Simulation summary

1. wurtzite AlN (P63mc), B on Al's site next to interstitial N, charge +1, spin 1, about Cs symmetry, nucleus: Al with 4 N at 1.84 to 1.89 Å, 2.66 Å from the atom with the most spin, mean of 2 alike: HSE06 (remark: the ground state is unsure; the isotropic part lacks core polarization) isotropic ²⁷Al HFCC 24.9 MHz, b(²⁷Al) = (A∥ − A_iso)/2 4.35 MHz
2. wurtzite GaN with Sr on 25% of the cation sites and Ti on 25% of the cation sites, stress-free, one quasi-random Ga24Sr12Ti12N48 cell: r2SCAN+rVV10 (remark: not checked against measurements) cell length a 3.412 Å, c lattice parameter 5.347 Å